DFT results

| Compound | Symmetry | Case | Method | Remark | Result |
|---|---|---|---|---|---|
| Zn2PAt | I-42d | (110) surface, 8.5 Å film | mBEEF | - | calculated minimum direct band gap 2.412 eV |
| Ti-V compound TiV2 | Fd-3m | neutral vacant titanium site, supercell of 24 atoms, under titanium-rich conditions | optB88-vdW | doubtful: it includes the strain energy of another functional's geometry | formation enthalpy 3.10 eV |
| GeSi | Amm2 | ε_biaxial = +1.5%, strain plane (10-10) | GGA-PBEsol | - | lattice parameter a 13.06 Å; lattice constant b 3.981 Å; cell parameter along the c axis 6.745 Å |
| CuInSiSe4 | C2 | - | GGA-PBEsol | - | mean atomic volume 24.4 Å³/atom |
| 1T'-TaTe2 | C2/m | - | r²SCAN | - | DOS within ~0.4 eV of EF 0.366 states/eV per atom |
| CaLaCuSe2Te | Cmcm | As substituting for Te, 1 in 6 | r²SCAN | - | lattice parameter a 4.143 Å; lattice constant b 13.62 Å; cell parameter along the c axis 11.71 Å; mean dopant-site bond length (CN = 2) 2.407 Å; atomic volume change ΔΩ/Ω0 -1.341 % |
| Hf-Pd-Cu compound Hf2PdCu2 | P4/mbm | (100) slab, 3.4 Å thick layer | SevenNet-0 (machine-learned potential) | - | surface formation energy 1.80 J/m^2 |
| zirconium tantalum carbide ZrTaC | C2/m | - | r²SCAN+SOC | - | ΔEf -0.70 eV atom⁻¹ |
| Ta-Mo compound Ta7Mo | P2/m | niobium-on-tantalum substitution (site 2 of 4), 1 in every 28 substituted | GGA-PBEsol | - | DOS within ~0.4 eV of EF 1.210 states/eV per atom |
| Li8N2Te | I41md | - | MS-PBEl | - | calculated width of the largest electronic gap close to EF 2.752 eV; calculated energy gap between occupied and unoccupied states 2.752 eV |
| Hg2ZnTe3 | P3m1 | - | HSE | doubtful: it includes the strain energy of another functional's geometry | ΔEf -0.37 eV atom⁻¹ |
| Y-Rh-Pt compound Y5Rh2Pt | Fmmm | neutral platinum-on-rhodium antisite, 32-atom supercell, referenced to the pure elements | HSE | doubtful: it includes the strain energy of another functional's geometry | formation enthalpy -0.70 eV |